DFT results

* amorphous InGaZnO4, O atom (bonded to 2 In and 1 Ga; 2.61 Å from the defect) at interstitial H (charge +1; as a hydroxyl; nearest metals Ga at 2.5 Å, In at 2.6 Å, In at 2.8 Å, Zn at 2.8 Å and Ga at 2.8 Å): DFT-r2SCAN (remark: not checked against measurements; a learned potential made the glass; without the cell's charged background, about 0.2 eV higher per unit of positive charge; with the core hole its sign may differ) initial-state ΔBE(O 1s) vs. the O mean in the defect-free film 0.11 eV, initial-state oxygen 1s core-electron binding energy minus that of the same atom without the defect 0.17 eV